Computed values

Formula & System & Method & N–Ge distance for the bond formed in the reaction, in the product [Å] & H–Sn distance for the bond formed in the reaction, in the product [Å] \\
\hline
2×1 reconstruction of the clean Ge(001) surface & reaction NH3(g) → NH2* + H* (dissociative adsorption; NH2 goes to the Ge atom and H to the Sn atom) at neighbouring atoms of two dimers in one row (bare Ge and bare Sn), cell cross-section 2.56 nm² parallel to the surface & r²SCAN+rVV10 & 1.86 & 1.72 \\